Calculated properties

BiCo2SbZr2 (P-4m2); r2SCAN meta-GGA (remark: doubtful: it includes the strain energy of another functional's geometry); ΔE_mix vs. F-43m ZrCoBi and F-43m ZrCoSb: 3.385 meV atom⁻¹